RPBE//r2SCAN+rVV10 run on OH/NH-terminated β-Si3N4(0001) (6.0 OH/nm², 6.0 NH/nm²), etch step (*N)2(*NH)SiF + H2O(g) → (*N)2SiF(OH)···*NH2 (H2O adding across the Si-N back bond (to *NH)), periodic slab with a lateral area of 1.50 nm² (remark: not checked against measurements; the surface is metastable, as it has a lower form) finished: energy change on adsorption of the intact reactant (negative if bound) = -0.18 eV, reaction energy from separated reactants to product = 1.26 eV
harmonic transition-state theory on optB88-vdW//rev-vdW-DF2 run on step Al(CH3CH(CH2)CH3)L* → AlL* + CH3CH(CH2)CH3* (L = N,N'-dimethylacetamidinate) on Al/Sc-terminated Al3Sc(111), Me-amd: N,N'-dimethylacetamidinate (remark: the same calculation in rev-vdW-DF2 missed its lab check on barriers) finished: log10 k_f(200 °C) in s⁻¹ = 1.4, log10 k_f(300 °C) in s⁻¹ = 3.7, log10 k_f(400 °C) in s⁻¹ = 5.3, lg(k_rev/s⁻¹) at 300 °C, site-normalised, unit coverages = 9.0
r2SCAN+rVV10//rev-vdW-DF2 run on reaction HCl* + O* → OH* + Cl* on Si-terminated MnP-type RhSi(011) (axes b < a < c) (remark: the same calculation in rev-vdW-DF2 missed its lab check) finished: energy barrier measured from the isolated adsorbed reactants = 0.03 eV
HSE06 on r2SCAN geometries run on amorphous InGaZnO4 quenched at 270 K/ps, O atom (bonded to 2 Ga and 1 Zn at 1.82 to 1.99 Å), defect-free, melt-quenched sample 8 (remark: such values missed their lab check; a learned potential made the glass) finished: ¹⁷O NMR quadrupolar coupling parameter C_Q = 4.78 MHz
r2SCAN+rVV10 run on hydroxylated (101) face of α-cristobalite (SiO2) bearing 4.9 Q³ silanols per nm², etch step (*O)SiF3 + CF4(g) → *OCF3 + SiF4(g) (CF4 breaking the last Si-O back bond; once the site has reacted with 2 HF), periodic slab with a lateral area of 1.63 nm² (remark: charges from the smooth valence density) finished: q_Bader(reacting Si) at the TS = 3.32 e, q_Bader(reacting O) at the TS = -1.57 e, q_Bader(reacting C) at the TS = 2.64 e, q_Bader(reacting F) at the TS = -0.83 e
transition-state theory on HSE06-D3(BJ)//r2SCAN+rVV10 run on a-Al2O3 slab with 7.2 surface OH per nm², reaction [C2H3O2]* + Mo(MeCp)(CO)2(NO) → [C2H3O2]Mo(MeCp)(CO)(NO)* + CO (Mo(MeCp)(CO)2(NO) = dicarbonyl(methylcyclopentadienyl)(nitrosyl)molybdenum) at a full inhibitor layer of acetic acid (bound by AcOH + OH* → C2H3O2* + H2O; 5.4 per nm²), less one molecule per cell,, A = 1.11 nm², P = 10 Pa (remark: not checked against measurements; an unconfirmed saddle; one patch of a glass that a learned potential made; the reference layer relaxed to a lower form; the slab has a lower form; with estimated vibrations) finished: log10 of the net rate per site in s⁻¹ at 150 °C, for this reaction in the absence of competing ones = -14.5, log10 of the net rate per site in s⁻¹ at 250 °C, for this reaction in the absence of competing ones = -12.0, log10 of the net rate per site in s⁻¹ at 350 °C, for this reaction in the absence of competing ones = -10.2
transition-state theory on rev-vdW-DF2//r2SCAN+rVV10 run on otherwise H-covered Si(001)-2×1 with rebonded SB steps, reaction SiH4(g) → SiH3* + H* (dissociative adsorption; SiH3 goes to the Ge atom and H to the Si atom) at two neighbouring rebonded atoms at a step's foot (bare Si and bare Ge), 4.73 nm² cell (remark: r2SCAN+rVV10 missed its lab check on barriers) finished: base-10 logarithm of the per-site rate (s⁻¹, per free site) of barrier crossing from the gas at 1 Torr and 1000 °C = 4.6, log10(k/s⁻¹) from the adsorbed state at 400 °C = 11.3, log10(k/s⁻¹) from the adsorbed state at 600 °C = 11.4, log10(k/s⁻¹) from the adsorbed state at 800 °C = 11.5, log10(k/s⁻¹) from the adsorbed state at 1000 °C = 11.6
DD-RSH-CAM run on baddeleyite-type HfO2, Li_i center (remark: a lower state may be missing; the carriers may be the host's own; this method missed its lab check) finished: (+1/0) CTL above the VBM = 6.21 eV, (+1/0) CTL below the CBM = 0.57 eV
r2SCAN+rVV10 run on Cl-covered Ge(001)-2×1, reaction GeH4(g) + Cl* → H* + GeH3Cl(g) (exchange with a surface group; the two bonds swap partners) at a surface Ge atom, 2.56 nm² cell finished: H–Ge distance for the bond formed in the reaction, in the product = 1.53 angstrom
r2SCAN+rVV10 run on Si(111) whose top-layer Si atoms each carry one F, etch step (*Si)3Si• + CCl4(g) → (*Si)3SiCl + CCl3(g) (the dangling bond taking Cl from CCl4), lateral cell area of 1.15 nm² finished: product-state length of the new Si-Cl bond = 2.06 angstrom
RPBE//PBE0-D3(BJ) run on gas-phase reaction Si(CH3)3(N(C(CH3)(NCH(CH3)2))(CH(CH3)2)) → Si(CH3)3(N(C(CH3)(NH))(CH(CH3)2)) + CH3CHCH2 (remark: not checked against measurements; a species has a lower, rearranged form) finished: reaction enthalpy Δ_rH at T = 298 K = 29.7 kJ mol⁻¹
PBEsol on r2SCAN geometries run on RuAl in Pm-3m, Sc on Al's site at the top of the slip by [001] on (110) (remark: not checked against measurements; the straight path's top, though a path that relaxes sideways is lower) finished: segregation energy at the site closest to the fault plane (negative = bound) = 0.030 eV, ΔE_seg (most favorable site near the fault, negative = segregation favored) = -0.100 eV
B3LYP-D4/C-PCM with 12 explicit outer waters run on [Al(C2O4)(OH)(H2O)3] species in an aqueous medium, octahedral, singlet, ligand bound by 2 carboxyl O; ligand, in any protonation state: oxalate finished: mean aluminum–carboxyl oxygen bond length = 1.932 angstrom, mean Al–OH bond distance = 1.821 angstrom, average aluminum–water bond length = 1.941 angstrom, no. of H-bonds donated to outer H₂O = 6, number of H-bonds accepted by the solute from the outer waters = 7
optB88-vdW//rev-vdW-DF2 run on *CH2CH2CH2C → *CHCH2CH2C + *H over Ru(0001) (remark: not checked against measurements) finished: reaction energy at infinite separation of the adsorbed species = -0.12 eV
HISS run on undercoordinated Si site (three C neighbors, one dangling bond) to which F has been added near the boundary between Al2O3 and 4H-SiC(0001), 0.9 Å deep in 4H-SiC, interface 1, Si-face (0001) 4H-SiC/Al2O3 (remark: one site in one model; the site was built around H, so may be tight; a lower structure may be missing; not checked against measurements) finished: F binding energy at fixed charge state q = 0 (free-atom reference, positive = bound) = 6.32 eV, E_b(F) (free-atom reference, E_F = E_V of 4H-SiC, positive if bound) = 4.35 eV, F binding energy E_b (free-atom reference, positive if bound, E_F at 4H-SiC midgap) = 6.19 eV, energy gain on capture of a neutral F atom from vacuum (Fermi level at the 4H-SiC conduction-band minimum, positive if exothermic) = 5.65 eV
DFT (PBEsol) run on Rh(111) under 3% of biaxial compression finished: d-band center of surface-layer Rh relative to the Fermi level = -2.06 eV
r2SCAN on r2SCAN+rVV10 geometries run on free-standing Hf0.5Zr0.5O2 slab (parent phase: polar orthorhombic Pca21, orientation: (010), cation layers: 3), polar axis: c, ordering: alternate Hf and Zr planes, adsorbates: none (remark: not checked against measurements; it may have no barrier to the lower form; only metastable) finished: surface energy σ (mean of both faces) = 2.27 J/m2, excess energy over the monoclinic bulk crystal (space group P21/c) = 1311.0 meV per cation, absolute electrostatic potential energy difference between the vacuum regions on either side of the slab = 0.15 eV
r2SCAN meta-GGA run on an O vacancy holding one H in amorphous In-Ga-Zn oxide (In:Ga:Zn = 5:1:6), charge -1, with H bonded to In at 1.86 Å, In at 2.06 Å, and 2.50 Å from the nearest O (remark: a learned potential made the glass; this method's wavenumbers just missed their lab check) finished: highest hydrogen mode frequency, harmonic = 1350 1/cm, QTAIM charge of H = -0.45 e
r2SCAN + harmonic transition-state theory run on TaN in P-6m2, carbon interstitial migration, at rest C takes a site of N and pushes that atom out, in the fastest direction, within the (001) plane, under 1 bar each of CH4 and H2, as if the solution stayed dilute and no compound formed (remark: not checked against measurements; a lower path may have been missed) finished: log10 permeability in atoms/(m·s) at 100 °C = -102.0, log10 permeability in atoms/(m·s) at 400 °C = -44.0, log10 permeability in atoms/(m·s) at 800 °C = -16.8
CCSD(T)//ωB97X-D3(BJ) run on Cr(OH)⁻ + OH channel of dissociative attachment to Cr(OH)2 in the gas phase (remark: not checked against measurements) finished: thermochemical threshold E_th(0 K) = 3.51 eV
LAK on r2SCAN geometries run on amorphous In-Ga-O with In:Ga = 3:1, In atom (neighbours O at 2.01, 2.05, 2.10 and 2.18 Å; nearest metal In at 3.25 Å; 2.27 Å from the defect) at an O vacancy (charge +1; the missing O was bonded to 4 In; nearest metals In at 2.2 Å, In at 2.3 Å, In at 2.3 Å, In at 2.4 Å and In at 3.6 Å) (remark: not checked against measurements; a learned potential made the glass; it may ionize in a larger cell; the isotropic part lacks core polarization; this form is never the stable one in HSE06) finished: ¹¹⁵In hyperfine tensor average (A_xx + A_yy + A_zz)/3 = 371 MHz, smallest-magnitude eigenvalue of the In-115 hyperfine matrix = 347 MHz, ¹¹⁵In A-tensor principal value (middle by absolute value) = 351 MHz, A_max(¹¹⁵In) (hyperfine principal value of largest magnitude) = 415 MHz
ωB97M-V//r2SCAN+rVV10 run on GaN(000-1):H, reaction In(CH3)3(g) + H* → In(CH3)2* + CH4(g) (exchange with a surface group; the molecule's C atom bonds to the surface group's H atom, and the rest of the molecule stays on the surface) at a surface N atom, 3/4 ML H, 1.05 nm² supercell (remark: not checked against measurements) finished: E_a from the adsorbed state = 1.59 eV, transition-state energy relative to the separated reactants = -0.28 eV, E_a,rev (from adsorbed products) = 1.22 eV
r2SCAN+rVV10//rev-vdW-DF2 run on splitting of chemisorbed H2O into adsorbed OH and a hydrogen adatom on Si-terminated MoSi2(112) with the tetragonal structure (remark: not checked against measurements) finished: reaction energy at infinite separation of the adsorbed species = -1.54 eV
r2SCAN + Boltzmann transport with a constant relaxation time run on SrZn11 in I41/amd, DFT-r2SCAN optimised crystal structure (remark: this method missed its lab check on Hall coefficients for a constant mean free path; the mean Hall coefficient's sign depends on the scattering that is assumed) finished: ordinary Hall coefficient for B ∥ a and ω_cτ ≪ 1 at 295 K (R_H < 0 for electrons) = -1.43 ×10⁻¹⁰ m³/C, R_H (ordinary, B → 0, B ∥ c, T = 295 K, negative if electron-like) = -0.718 ×10⁻¹⁰ m³/C, direction-averaged ordinary low-field Hall coefficient R_H at 295 K (negative for electrons) = -1.19 ×10⁻¹⁰ m³/C